First-principles data

At the HSEsol+SOC level, AuPd$_2$In$_3$ [P4/mmm] shows a volume of 17.6 Å3/atom. At the DFT-PBEsol level, CoIr2NiSi2 [I-4] shows a ΔH$_f$ of -0.41 eV/atom.